DFT results

With harmonic transition-state theory on r2SCAN+rVV10//rev-vdW-DF2, we obtain for SiI₃N(CH₃)₂* → N(CH₃)₂* + SiI₃* on TiSi(210) (Si-term., b < c < a) (remark: the same calculation in rev-vdW-DF2 missed its lab check on barriers; only an estimate, as no saddle converged; further bonds break past the saddle) a log10 of the forward rate constant in s⁻¹ (200 °C) of 3.4, a log10 of the forward rate constant in s⁻¹ (300 °C) of 5.0, a log10 of the forward rate constant in s⁻¹ (400 °C) of 6.1 and a log10 of the reaction probability per collision from the gas (300 °C) of -2.2.